DFT results

compound, space group, system, functional, remark, result
Li2CN2, I4/mmm, hole-type charge carriers, r2SCAN with spin–orbit coupling, -, max. power factor/τ (T = 300 K) 15 ×10¹⁰ W/(m K² s); max. power factor/τ (T = 600 K) 38 ×10¹⁰ W/(m K² s); max. power factor/τ (T = 900 K) 62 ×10¹⁰ W/(m K² s)
Cs2GeCl6, Fm-3m, holes, r2SCAN with spin–orbit coupling, -, max. power factor/τ (T = 300 K) 24 ×10¹⁰ W/(m K² s); max. power factor/τ (T = 600 K) 32 ×10¹⁰ W/(m K² s); max. power factor/τ (T = 900 K) 33 ×10¹⁰ W/(m K² s)
ZnIn2TeSe3, P1, hole-type charge carriers, r2SCAN with spin–orbit coupling, -, max. power factor/τ (T = 300 K) 5.6 ×10¹⁰ W/(m K² s); max. power factor/τ (T = 600 K) 19 ×10¹⁰ W/(m K² s); max. power factor/τ (T = 900 K) 34 ×10¹⁰ W/(m K² s)
Mg3In2Se6, R3, electrons, r2SCAN with spin–orbit coupling, -, max. power factor/τ (T = 300 K) 1.8 ×10¹⁰ W/(m K² s); max. power factor/τ (T = 600 K) 4.9 ×10¹⁰ W/(m K² s); max. power factor/τ (T = 900 K) 8.6 ×10¹⁰ W/(m K² s)
cubic NaClO3, -, conduction-band electrons, HSE06 with spin–orbit coupling, "The electrons are so heavy that they may hop rather than move in bands, which the calculation assumes", max. power factor/τ (T = 300 K) 16 ×10¹⁰ W/(m K² s); max. power factor/τ (T = 600 K) 15 ×10¹⁰ W/(m K² s); max. power factor/τ (T = 900 K) 15 ×10¹⁰ W/(m K² s)
Rb3Er(PO4)2, P-3m1, conduction-band electrons, r2SCAN with spin–orbit coupling, -, max. power factor/τ (T = 300 K) 2.8 ×10¹⁰ W/(m K² s); max. power factor/τ (T = 600 K) 7.7 ×10¹⁰ W/(m K² s); max. power factor/τ (T = 900 K) 14 ×10¹⁰ W/(m K² s)
YInWO6, P42nm, electrons, HSE06 with spin–orbit coupling, -, max. power factor/τ (T = 300 K) 10 ×10¹⁰ W/(m K² s); max. power factor/τ (T = 600 K) 17 ×10¹⁰ W/(m K² s); max. power factor/τ (T = 900 K) 19 ×10¹⁰ W/(m K² s)
Ca2GaNbO6, C2/m, holes, HSE06 with spin–orbit coupling, -, max. power factor/τ (T = 300 K) 11 ×10¹⁰ W/(m K² s); max. power factor/τ (T = 600 K) 28 ×10¹⁰ W/(m K² s); max. power factor/τ (T = 900 K) 43 ×10¹⁰ W/(m K² s)
SrSnSi3O9, P-6c2, hole-type charge carriers, r2SCAN with spin–orbit coupling, -, max. power factor/τ (T = 300 K) 12 ×10¹⁰ W/(m K² s); max. power factor/τ (T = 600 K) 18 ×10¹⁰ W/(m K² s); max. power factor/τ (T = 900 K) 20 ×10¹⁰ W/(m K² s)
3R-MoSe2, R3m, holes, HSE06 with spin–orbit coupling, -, maximum PF/τ at 300 K with a Seebeck coefficient of at least 100 μV/K in magnitude 4.0 ×10¹⁰ W/(m K² s); maximum PF/τ at 600 K with a Seebeck coefficient of at least 100 μV/K in magnitude 20 ×10¹⁰ W/(m K² s)
elpasolite Rb2NaAlF6, -, conduction-band electrons, r2SCAN with spin–orbit coupling, -, max. power factor/τ (T = 300 K) 2.9 ×10¹⁰ W/(m K² s); max. power factor/τ (T = 600 K) 8.2 ×10¹⁰ W/(m K² s); max. power factor/τ (T = 900 K) 15 ×10¹⁰ W/(m K² s)
Ba2P2TeO9, P-1, hole-type charge carriers, r2SCAN with spin–orbit coupling, -, max. power factor/τ (T = 300 K) 6.3 ×10¹⁰ W/(m K² s); max. power factor/τ (T = 600 K) 5.8 ×10¹⁰ W/(m K² s); max. power factor/τ (T = 900 K) 5.4 ×10¹⁰ W/(m K² s)
mixed-valence perovskite CsAuI3, -, conduction-band electrons, HSE06 with spin–orbit coupling, -, max. power factor/τ (T = 300 K) 18 ×10¹⁰ W/(m K² s); max. power factor/τ (T = 600 K) 33 ×10¹⁰ W/(m K² s); max. power factor/τ (T = 900 K) 45 ×10¹⁰ W/(m K² s)
Sc2OSe2, C2/m, hole-type charge carriers, HSE06 with spin–orbit coupling, -, maximum PF/τ at 300 K with a Seebeck coefficient of at least 100 μV/K in magnitude 3.8 ×10¹⁰ W/(m K² s); maximum PF/τ at 600 K with a Seebeck coefficient of at least 100 μV/K in magnitude 20 ×10¹⁰ W/(m K² s)
LiY(BH4)4, P-42m, holes, HSE06 with spin–orbit coupling, -, max. power factor/τ (T = 300 K) 16 ×10¹⁰ W/(m K² s); max. power factor/τ (T = 600 K) 29 ×10¹⁰ W/(m K² s); max. power factor/τ (T = 900 K) 36 ×10¹⁰ W/(m K² s)
Ba2MgSbAs, Cmc21, electrons, HSE06 with spin–orbit coupling, -, maximum PF/τ at 300 K with a Seebeck coefficient of at least 100 μV/K in magnitude 3.3 ×10¹⁰ W/(m K² s); maximum PF/τ at 600 K with a Seebeck coefficient of at least 100 μV/K in magnitude 9.9 ×10¹⁰ W/(m K² s); maximum PF/τ at 900 K with a Seebeck coefficient of at least 100 μV/K in magnitude 27 ×10¹⁰ W/(m K² s)
GaSnF5, C2/c, conduction-band electrons, HSE06 with spin–orbit coupling, -, maximum PF/τ at 300 K with a Seebeck coefficient of at least 100 μV/K in magnitude 5.5 ×10¹⁰ W/(m K² s); maximum PF/τ at 600 K with a Seebeck coefficient of at least 100 μV/K in magnitude 24 ×10¹⁰ W/(m K² s)
K2PtC2, P-3m1, conduction-band electrons, HSE06 with spin–orbit coupling, -, max. power factor/τ (T = 300 K) 10 ×10¹⁰ W/(m K² s); max. power factor/τ (T = 600 K) 29 ×10¹⁰ W/(m K² s); max. power factor/τ (T = 900 K) 49 ×10¹⁰ W/(m K² s)
C10H8CdN2O4S, P-421m, electrons, r2SCAN with spin–orbit coupling, "The electrons are so heavy that they may hop rather than move in bands, which the calculation assumes", max. power factor/τ (T = 300 K) 4.8 ×10¹⁰ W/(m K² s); max. power factor/τ (T = 600 K) 3.3 ×10¹⁰ W/(m K² s); max. power factor/τ (T = 900 K) 2.4 ×10¹⁰ W/(m K² s)
Cs2HgO2, I4/mmm, conduction-band electrons, r2SCAN with spin–orbit coupling, -, max. power factor/τ (T = 300 K) 24 ×10¹⁰ W/(m K² s); max. power factor/τ (T = 600 K) 57 ×10¹⁰ W/(m K² s); max. power factor/τ (T = 900 K) 74 ×10¹⁰ W/(m K² s)
Dion–Jacobson RbCa2Nb3O10, -, conduction-band electrons, r2SCAN with spin–orbit coupling, -, max. power factor/τ (T = 300 K) 6.6 ×10¹⁰ W/(m K² s); max. power factor/τ (T = 600 K) 18 ×10¹⁰ W/(m K² s); max. power factor/τ (T = 900 K) 29 ×10¹⁰ W/(m K² s)
Y4Ti3O12, P-1, electrons, HSE06 with spin–orbit coupling, "The electrons are so heavy that they may hop rather than move in bands, which the calculation assumes", max. power factor/τ (T = 300 K) 4.0 ×10¹⁰ W/(m K² s); max. power factor/τ (T = 600 K) 4.2 ×10¹⁰ W/(m K² s); max. power factor/τ (T = 900 K) 4.0 ×10¹⁰ W/(m K² s)
Na6Be8O11, P-1, conduction-band electrons, r2SCAN with spin–orbit coupling, -, max. power factor/τ (T = 300 K) 3.2 ×10¹⁰ W/(m K² s); max. power factor/τ (T = 600 K) 8.6 ×10¹⁰ W/(m K² s); max. power factor/τ (T = 900 K) 15 ×10¹⁰ W/(m K² s)
Cu3PO4, I-42m, hole-type charge carriers, r2SCAN with spin–orbit coupling, "The undoped crystal's own electrons and holes change the coefficient by 10 μV/K or more up to 10²¹ per cm³ at 300 K, up to 10²¹ at 600 K and up to 10²¹ at 900 K, and the second set's often at heavier doping and lower temperature too. Those values, of which some even have their sign reversed, hang on the overlap, and on giving electrons and holes the same relaxation time. r2SCAN can close a real gap. HSE06 gives these bands a gap of 1.26 eV", max. power factor/τ (T = 300 K) 3.6 ×10¹⁰ W/(m K² s); max. power factor/τ (T = 600 K) 0.46 ×10¹⁰ W/(m K² s)
Sn7GeO16, Immm, holes, HSE06 with spin–orbit coupling, -, max. power factor/τ (T = 300 K) 4.7 ×10¹⁰ W/(m K² s); max. power factor/τ (T = 600 K) 11 ×10¹⁰ W/(m K² s); max. power factor/τ (T = 900 K) 14 ×10¹⁰ W/(m K² s)
SbSBr, Pnma, holes, HSE06 with spin–orbit coupling, -, max. power factor/τ (T = 300 K) 9.2 ×10¹⁰ W/(m K² s); max. power factor/τ (T = 600 K) 25 ×10¹⁰ W/(m K² s); max. power factor/τ (T = 900 K) 37 ×10¹⁰ W/(m K² s)
Sr6BiAl(BO3)6, R-3, electrons, r2SCAN with spin–orbit coupling, "The electrons are so heavy that they may hop rather than move in bands, which the calculation assumes", max. power factor/τ (T = 300 K) 2.6 ×10¹⁰ W/(m K² s); max. power factor/τ (T = 600 K) 1.5 ×10¹⁰ W/(m K² s); max. power factor/τ (T = 900 K) 1.1 ×10¹⁰ W/(m K² s)
La2O2(CO3), C2/c, electrons, r2SCAN with spin–orbit coupling, -, max. power factor/τ (T = 300 K) 11 ×10¹⁰ W/(m K² s); max. power factor/τ (T = 600 K) 21 ×10¹⁰ W/(m K² s); max. power factor/τ (T = 900 K) 26 ×10¹⁰ W/(m K² s)
CaMg2N2, P-3m1, hole-type charge carriers, HSE06 with spin–orbit coupling, -, max. power factor/τ (T = 300 K) 19 ×10¹⁰ W/(m K² s); max. power factor/τ (T = 600 K) 51 ×10¹⁰ W/(m K² s); max. power factor/τ (T = 900 K) 82 ×10¹⁰ W/(m K² s)
Mg4Se3S, R3m, hole-type charge carriers, HSE06 with spin–orbit coupling, -, maximum PF/τ at 300 K with a Seebeck coefficient of at least 100 μV/K in magnitude 3.2 ×10¹⁰ W/(m K² s)
cristobalite-type BAsO4, -, hole-type charge carriers, r2SCAN with spin–orbit coupling, -, max. power factor/τ (T = 300 K) 34 ×10¹⁰ W/(m K² s); max. power factor/τ (T = 600 K) 44 ×10¹⁰ W/(m K² s); max. power factor/τ (T = 900 K) 41 ×10¹⁰ W/(m K² s)
kesterite Cu2ZnSnSe4, I-4, electrons, r2SCAN with spin–orbit coupling, "The undoped crystal's own electrons and holes change the coefficient by 10 μV/K or more up to 10¹⁸ per cm³ at 300 K, up to 10¹⁹ at 600 K and up to 10¹⁹ at 900 K, and the second set's often at heavier doping and lower temperature too. Those values hang on the gap, and on giving electrons and holes the same relaxation time. r2SCAN usually makes a gap too narrow. HSE06 gives these bands a gap of 0.75 eV", max. power factor/τ (T = 300 K) 3.8 ×10¹⁰ W/(m K² s); max. power factor/τ (T = 600 K) 12 ×10¹⁰ W/(m K² s); max. power factor/τ (T = 900 K) 23 ×10¹⁰ W/(m K² s)